DFT results

With ωB97X-D3(BJ), we obtain for gaseous W(CO)4(PMe3)⁺ (doublet, cation of: tetracarbonyl(trimethylphosphine)tungsten) a distance from the W centre to the nearest ligand C atom of 1.990 Å, a longest center-to-ligand W–C distance of 2.107 Å, a W–P separation of 2.509 Å, a θ_min(C–W–C) of 90 deg, a max. bond angle C-W-C of 177 deg and a smallest C–W–P valence angle of 89 deg. With ωB97X-D3(BJ), we obtain for gaseous W(CO)4(thf) (name: tetracarbonyl(tetrahydrofuran)tungsten) a distance from the W centre to the nearest ligand C atom of 1.948 Å, a longest center-to-ligand W–C distance of 2.040 Å, a distance from central W to ligand O of 2.196 Å, a θ_min(C–W–C) of 86 deg, a max. bond angle C-W-C of 170 deg and a smallest C–W–O valence angle of 95 deg.